First-principles data

cubic Sc3Ge in Pm-3m by r2SCAN → rms Fermi velocity 4.02 10⁵ m/s, plasma frequency for light polarized along a 3.33 eV, Drude plasma frequency for E ∥ b 3.33 eV, unscreened plasma frequency along c 3.33 eV
rhombohedral ordered InSb0.5P0.5 in R3m by Boltzmann equation in r²SCAN → relative coherence contribution to the lattice thermal conductivity at room temperature (BTE, r2SCAN) 0.33 %, average phonon broadening relative to mode frequency at room temperature from the BTE with the r2SCAN functional 0.85 %
orthorhombic ZnEr2Ge3 in Fmmm by r2SCAN → density 8.55 g/cc, signed distance to the hull of all other phases (positive above) 115 meV atom⁻¹, density of states at the Fermi level 0.30 per eV per atom
Fe2TiSi in Fm-3m by r2SCAN → density 6.93 g/cc, signed distance to the hull of all other phases (positive above) -37 meV atom⁻¹, atomization energy per atom 5.20 eV/atom